Computed values

| Crystal | Case | Method | Computed widest gap near the Fermi level [eV] | Computed gap between filled and empty levels [eV] | Net spin moment of the cell [μB] | Largest spin moment on one atom [μB] |
|---|---|---|---|---|---|---|
| thortveitite-type indium disilicate | Nb atom occupying an In lattice site, 1 of 6 replaced | hybrid DFT (HSE06) | 3.707 | 0.808 | 2 | 1.507 |